Calculated properties

Calculations on tetragonal TmOI(001) with a TiSi$_{2}$(010) [Cmcm] overlayer with r2SCAN+rVV10 yield a minimum distance across the interface d$_{min}$ of 3.13 angstrom and an interface dipole barrier of 0.74 eV.

Calculations on Fd-3m YPt2(110) on I4/mmm Rb2CaH4(001) with r2SCAN+rVV10 yield a minimum distance across the interface d$_{min}$ of 1.68 angstrom and an interface dipole barrier of 3.35 eV.